Computed values

- Ga2N in Cm: DFT (r2SCAN) crystal density 6.07 g/cm^3, cohesive energy per atom 3.83 eV per atom, total DOS at the Fermi energy 0.124 per eV per atom
- MgAl4As4Te in No. 36: r²SCAN+rVV10 crystal density 3.80 g/cm^3, energy relative to competing phases 50 meV atom⁻¹, cohesive energy per atom 3.80 eV per atom
- Th7Ge2S6 in No. 225: DFT (r2SCAN) crystal density 8.23 g/cm^3, energy relative to competing phases 45 meV atom⁻¹, cohesive energy per atom 6.25 eV per atom, total DOS at the Fermi energy 0.57 per eV per atom
- LiAlC in No. 62: DFT (r2SCAN) crystal density 2.54 g/cm^3, energy relative to competing phases -60 meV atom⁻¹, cohesive energy per atom 4.49 eV per atom
- Li7TlAg32F40 in No. 75: DFT (r2SCAN) crystal density 7.04 g/cm^3, energy relative to competing phases 30 meV atom⁻¹, cohesive energy per atom 3.26 eV per atom
- Ra2InTaO6 in No. 225: DFT (r2SCAN) crystal density 9.47 g/cm^3, energy relative to competing phases -81 meV atom⁻¹, cohesive energy per atom 5.93 eV per atom
- TiCd2 in No. 139, without spin polarization: r²SCAN+rVV10 crystal density 8.01 g/cm^3, cohesive energy per atom 2.55 eV per atom, total DOS at the Fermi energy 0.788 per eV per atom
- KGaSi2Te6 in No. 140: DFT (PBEsol) crystal density 4.46 g/cm^3, energy relative to competing phases 12 meV atom⁻¹
- LaB2C in No. 51: DFT (r2SCAN) crystal density 5.52 g/cm^3, energy relative to competing phases 78 meV atom⁻¹, cohesive energy per atom 6.45 eV per atom, total DOS at the Fermi energy 0.30 per eV per atom
- Pr3Ru4Ge13 in No. 223: DFT (r2SCAN) crystal density 7.75 g/cm^3, energy relative to competing phases 94 meV atom⁻¹, total DOS at the Fermi energy 0.41 per eV per atom
- Zn3GaS4Br in No. 82: r²SCAN+rVV10 crystal density 4.10 g/cm^3, energy relative to competing phases 19 meV atom⁻¹, cohesive energy per atom 3.34 eV per atom
- CrB2O6 in No. 2: DFT (r2SCAN) crystal density 2.26 g/cm^3, cohesive energy per atom 5.76 eV per atom